RuP2O7 (P-1)
functional: r2SCAN
average on-site force constant of Ru: 584 N/m
average on-site force constant of P: 938 N/m
average on-site force constant of O: 367 N/m

LiNbO3-type magnesium titanium trioxide
functional: r2SCAN
average on-site force constant of Mg: 169 N/m
average on-site force constant of Ti: 396 N/m
average on-site force constant of O: 218 N/m

cubic ZrOSe (P213, cubic)
functional: r2SCAN
average on-site force constant of Zr: 240 N/m
average on-site force constant of O: 170 N/m
average on-site force constant of Se: 146 N/m

tetragonal Tl6SCl4 (P4/mnc, tetragonal)
functional: r2SCAN+rVV10
average on-site force constant of Tl: 33 N/m
average on-site force constant of S: 72 N/m
average on-site force constant of Cl: 26 N/m

Pt2S3 (R-3m)
functional: r2SCAN+rVV10
average on-site force constant of Pt: 294 N/m
average on-site force constant of S: 175 N/m

Ba3InSe4Br (I4/mcm)
functional: r2SCAN+rVV10
average on-site force constant of Ba: 58 N/m
average on-site force constant of In: 161 N/m
average on-site force constant of Se: 84 N/m
average on-site force constant of Br: 48 N/m

Mg2Ni2Ta2O9 (P-3c1)
functional: r2SCAN+U
average on-site force constant of Mg: 173 N/m
average on-site force constant of Ni: 178 N/m
average on-site force constant of Ta: 568 N/m
average on-site force constant of O: 230 N/m

rhombohedral dysprosium oxide fluoride
functional: r2SCAN
average on-site force constant of Dy: 246 N/m
average on-site force constant of O: 195 N/m
average on-site force constant of F: 102 N/m

ZnGa2S4 (P-42m)
functional: r2SCAN
average on-site force constant of Zn: 112 N/m
average on-site force constant of Ga: 183 N/m
average on-site force constant of S: 155 N/m

NaCl-type tin monoarsenide
functional: r2SCAN
average on-site force constant of Sn: 67 N/m
average on-site force constant of As: 72 N/m

tetragonal HfSiS (P4/nmm, tetragonal)
functional: r2SCAN
average on-site force constant of Hf: 210 N/m
average on-site force constant of Si: 176 N/m
average on-site force constant of S: 157 N/m

monoclinic SrYAgSe3 (P21/m, monoclinic)
functional: r2SCAN+rVV10
average on-site force constant of Ag: 67 N/m
average on-site force constant of Sr: 62 N/m
average on-site force constant of Y: 119 N/m
average on-site force constant of Se: 92 N/m

trigonal LiMgAlH6 (P321, trigonal)
functional: r2SCAN
average on-site force constant of Li: 48 N/m
average on-site force constant of Mg: 104 N/m
average on-site force constant of Al: 244 N/m
average on-site force constant of H: 78 N/m

cubic PdBe5 (F-43m, cubic)
functional: r2SCAN
average on-site force constant of Pd: 183 N/m
average on-site force constant of Be: 148 N/m

tetragonal Ta4NiP (P4/mcc, tetragonal)
functional: r2SCAN
average on-site force constant of Ta: 202 N/m
average on-site force constant of Ni: 224 N/m
average on-site force constant of P: 204 N/m

rhombohedral Y6RuO12 (R-3, rhombohedral)
functional: r2SCAN
average on-site force constant of Y: 221 N/m
average on-site force constant of Ru: 527 N/m
average on-site force constant of O: 171 N/m